HISS gives the (100) Li2MnO6Te surface in C2 (t_film = 9.5 Å) an ionization potential of 8.98 eV.

GGA-PBEsol predicts that the (11-20) Cd2HgMgTe4 surface in R3m (t_film = 9.2 Å) has an ionization potential of 5.30 eV.

optPBE-vdW predicts that the (100) BaNiO5Yb2 surface in Immm (t_film = 7.4 Å) (remark: doubtful: the cells may be in different spin or electronic states, so their differences needn't come from the stated change; 4f levels left out) has an ionization potential of 3.98 eV.

LDA predicts that a (110)-oriented slab of iron tetraphosphide (around 9 Å in thickness) has an ionization potential of 5.55 eV.